amorphous HfO2 surface with an OH density of 6.7 nm⁻², reaction O-[C3H9Si]* + HfCp(OMe)3 → O-Hf(C5H5)(OMe)2* + [C3H9Si]OMe (HfCp(OMe)3 = (cyclopentadienyl)trimethoxohafnium) at a full inhibitor layer of (dimethylamino)trimethylsilane (bound by SiMe3(NMe2) + H* → SiC3H9* + C2H7N; 2.5 per nm²), less one molecule per cell,, 1.19 nm² cell, gas at 10 Pa by transition-state theory on rev-vdW-DF2//r²SCAN+rVV10 (remark: not checked against measurements; from a constrained structure, not a true saddle; one patch of a glass that a learned potential made; with estimated vibrations) → log10 of the net rate per site in s⁻¹, ignoring competing reactions (150 °C) -7.9, log10 of the net rate per site in s⁻¹, ignoring competing reactions (250 °C) -7.6, log10 of the net rate per site in s⁻¹, ignoring competing reactions (350 °C) -7.4